{"formula": "BeCdSSe", "sg": "P3m1", "case": "(11-20) surface, 13.3 Å film", "xc": "PET-OMAD-S (machine-learned potential)", "surface formation energy [J/m²]": 0.0}
{"formula": "PbSnSSe", "sg": "R3m", "case": "(11-20) slab, film thickness 4.2 Å", "xc": "r²SCAN", "remark": "doubtful: the cells may differ in a second way, such as a distortion that only some of them made, so their differences needn't come from the stated change", "surface formation energy [J/m²]": 0.1}
{"formula": "Sc3AsTe2", "sg": "C2/c", "case": "(010) slab, film thickness 6.0 Å", "xc": "PBEsol", "surface formation energy [J/m²]": 1.2}
{"formula": "Ti6RuCu5", "sg": "Cmm2", "case": "(010) surface, 19.6 Å film", "xc": "HSE06", "remark": "doubtful: it includes the strain energy of another functional's geometry", "surface formation energy [J/m²]": 1.8}
{"formula": "Ge5Si4C", "sg": "R3m", "case": "(11-20) slab, film thickness 7.6 Å", "xc": "r²SCAN", "surface formation energy [J/m²]": 1.0}
{"formula": "InGa2PSb2", "sg": "Cm", "case": "(010) surface, 6.4 Å film", "xc": "PET-OMAD-S (machine-learned potential)", "surface formation energy [J/m²]": 0.5}
{"formula": "TaRh2", "sg": "Cmmm", "case": "(100) slab, film thickness 7.8 Å", "xc": "BEEF-vdW", "remark": "doubtful: it includes the strain energy of another functional's geometry", "surface formation energy [J/m²]": 2.6}
{"formula": "In2Ti2O7", "sg": "C2/m", "case": "(110) slab, film thickness 10.4 Å", "xc": "r²SCAN", "surface formation energy [J/m²]": 1.1}
{"formula": "calcium metagermanate (CaGeO3)", "sg": "R-3", "case": "(11-20) slab, film thickness 10.3 Å", "xc": "PBEsol", "surface formation energy [J/m²]": 0.8}
{"formula": "NbNi2", "sg": "I4/mmm", "case": "(001) surface, 7.8 Å film", "xc": "HSEsol", "remark": "doubtful: it includes the strain energy of another functional's geometry", "surface formation energy [J/m²]": 2.9}
{"formula": "Mg2CdSe3", "sg": "Cc", "case": "(010) slab, film thickness 6.3 Å", "xc": "HSE06", "surface formation energy [J/m²]": 0.4}
{"formula": "Co2Ni3Al2", "sg": "C2/m", "case": "(001) slab, film thickness 11.2 Å", "xc": "PBEsol", "surface formation energy [J/m²]": 3.1}
{"formula": "Rh2Pt3", "sg": "I4/mmm", "case": "(101) slab, film thickness 8.1 Å", "xc": "AM05", "remark": "doubtful: it includes the strain energy of another functional's geometry", "surface formation energy [J/m²]": 2.6}
{"formula": "CoNiCu2", "sg": "R-3m", "case": "(11-20) slab, film thickness 4.9 Å", "xc": "MACE-MPA-0 (machine-learned potential)", "surface formation energy [J/m²]": 2.0}
{"formula": "Zr4CN3", "sg": "P-3m1", "case": "(11-20) slab, film thickness 8.0 Å", "xc": "HISS", "remark": "doubtful: it includes the strain energy of another functional's geometry", "surface formation energy [J/m²]": 2.9}
{"formula": "MoRu6", "sg": "C2/m", "case": "(100) slab, film thickness 8.4 Å", "xc": "r2SCAN+SOC", "surface formation energy [J/m²]": 3.1}
{"formula": "ordered AgTe0.5SSe0.5", "sg": "Cmc2_1", "case": "(010) slab, film thickness 4.2 Å", "xc": "r²SCAN", "surface formation energy [J/m²]": 0.1}
{"formula": "Au2Ag", "sg": "I4/mmm", "case": "(001) surface, 18.4 Å film", "xc": "EAM (force field)", "surface formation energy [J/m²]": 1.3}
{"formula": "Zr2Ni2Sn", "sg": "P4_2/mnm", "case": "(100) slab, film thickness 3.5 Å", "xc": "HSE06", "remark": "doubtful: it includes the strain energy of another functional's geometry", "surface formation energy [J/m²]": 2.0}
{"formula": "Fe4Ge", "sg": "I4/m", "case": "(110) slab, film thickness 4.4 Å", "xc": "SevenNet-l3i5 (machine-learned potential)", "surface formation energy [J/m²]": 2.4}
{"formula": "Mg7Pd2Ag", "sg": "P3m1", "case": "(11-20) slab, film thickness 6.9 Å", "xc": "r²SCAN", "remark": "doubtful: the cell's symmetry or starting geometry may have kept it from a lower structure", "surface formation energy [J/m²]": 0.8}
{"formula": "Ta4Cr", "sg": "I4/m", "case": "(100) surface, 3.6 Å film", "xc": "r²SCAN", "surface formation energy [J/m²]": 2.6}
{"formula": "BaSbAs", "sg": "P3m1", "case": "(11-20) slab, film thickness 7.2 Å", "xc": "r2SCAN+SOC", "remark": "doubtful: it includes the strain energy of another functional's geometry", "surface formation energy [J/m²]": 0.3}
{"formula": "V3W3Ge2", "sg": "R32", "case": "(10-10) surface, 9.8 Å film", "xc": "HSE06", "remark": "doubtful: it includes the strain energy of another functional's geometry", "surface formation energy [J/m²]": 2.9}
{"formula": "Ti3Mo2Zn", "sg": "P4/mmm", "case": "(101) slab, film thickness 6.0 Å", "xc": "HSE06", "remark": "doubtful: it includes the strain energy of another functional's geometry", "surface formation energy [J/m²]": 2.4}
{"formula": "Co4PdNi3", "sg": "C2/m", "case": "(010) slab, film thickness 3.8 Å", "xc": "PBEsol", "surface formation energy [J/m²]": 2.6}
{"formula": "ordered Ta0.8Nb0.2Ir", "sg": "P4/mmm", "case": "(101) slab, film thickness 11.3 Å", "xc": "HSE06", "remark": "doubtful: it includes the strain energy of another functional's geometry", "surface formation energy [J/m²]": 3.1}
{"formula": "lanthanum fluoroselenide (LaSeF)", "sg": "P6_3/mmc", "case": "(11-20) slab, film thickness 4.2 Å", "xc": "r²SCAN", "surface formation energy [J/m²]": 0.6}
{"formula": "MgPbSSe", "sg": "P-6m2", "case": "(11-20) surface, 8.0 Å film", "xc": "HSE06", "surface formation energy [J/m²]": 0.2}
{"formula": "MgIn2", "sg": "C2/c", "case": "(001) slab, film thickness 13.7 Å", "xc": "SevenNet-l3i5 (machine-learned potential)", "remark": "doubtful", "surface formation energy [J/m²]": 0.4}
{"formula": "Ta2Ru3IrAl2", "sg": "P4mm", "case": "(110) surface, 6.5 Å film", "xc": "PBEsol", "surface formation energy [J/m²]": 2.4}
{"formula": "Y3Sc2AlN6", "sg": "C2/m", "case": "(010) surface, 14.7 Å film", "xc": "SG4", "remark": "doubtful: it includes the strain energy of another functional's geometry", "surface formation energy [J/m²]": 2.4}